crystal  system  theory  remark  vibrational frequency in the harmonic approximation [cm-1]
Si(001)-2×1 without spectator adsorbates  band of the Si-H stretch of SiH bonded to three Si (one mode per cell) at the reacting site before the step H* + H* → H2(g) (at neighbouring atoms of two dimers in one row (Si-H and Ge-H)), slab model with a cell area of 2.4 nm²  PBEsol  -  2098
amorphous SiO2 with 4.1 OH per nm²  band of the Si-O stretch of OH bonded to Si (mixed with the bend of OH bonded to Si; motion of the slab's own bonds; the higher in wavenumber of 2 such; one mode per cell) at the reacting site after the step O-H* + O-HfCl3* → (O)2HfCl2* + HCl (earlier: HfCl4 binds at O-H and loses Cl as HCl), 1.5 nm² cell  r2SCAN+rVV10  such values missed their lab check in r2SCAN+rVV10; one small patch, and a learned potential made the glass; the product may have lower forms  1024